Computed values

DFT-r2SCAN gives Li incorporated on the Na sublattice (LiNa) in Na3Ca3InP4 (P63mc) (1 in 12) a lattice parameter a of 9.360 Å, a unit-cell edge length c of 7.098 Å, an average distance from the dopant site to its 6 nearest neighbors of 2.965 Å and a relative change in volume per atom of -0.858 %. DFT-r2SCAN predicts that MgHf3N (Cmcm) has an electronic DOS in a window of about ±0.4 eV centered on the Fermi energy of 0.553 states/eV per atom.